Computed values

When a random alloy of Ba2Y0.5Tm0.5RuO6 (Fm-3m) is calculated with r2SCAN, the mean magnitude of the sphere-integrated spin moment per Ru atom, omitting 4f moments is 1.56 Bohr magnetons and the mean magnitude of the sphere-integrated spin moment per O atom, omitting 4f moments is 0.11 Bohr magnetons.
We ran r2SCAN on the random-alloy phase of Ba2Y0.25Tm0.75RuO6 (Fm-3m) and found that its mean magnitude of the sphere-integrated spin moment per Ru atom, omitting 4f moments is 1.56 Bohr magnetons and its mean magnitude of the sphere-integrated spin moment per O atom, omitting 4f moments is 0.11 Bohr magnetons.